Within r2SCAN meta-GGA, CuBe2AlS4 [Pmn21] is found to have a bulk elastic modulus of 92 GPa.